Computed values

| crystal | symmetry | theory | longitudinal sound speed in the polycrystalline material [km s⁻¹] | S-wave velocity of the polycrystalline material [km s⁻¹] | Debye temperature from elastic constants [K] |
|---|---|---|---|---|---|
| LaCo2Pt3 | Cmmm | PBEsol | 4.350 | 2.229 | 291.0 |
| PdRh3Ni4As2P2 | I4mm | PBEsol | 5.709 | 2.691 | 388.8 |